## Pb₂FeNbO₆ in Fm3̄m, AFM, alternating (111) planes
DFT (PBEsol) results
crystal density: 8.670 g/cm³
average nearest-neighbor distance: 2.148 angstrom
experiment: PbNb0.5Fe0.5O3 (alloy, rhombohedral perovskite, R3m): density 8.47 g/cm³ (ceramic, 298 K, X-ray density, X-ray diffraction)